Calculated properties

CuLiSe (space group I4/mmm, #139) by r2SCANh => formation enthalpy -0.70 eV atom⁻¹
Na3GaS3 (space group P21/c) by r2SCAN => formation enthalpy -1.23 eV atom⁻¹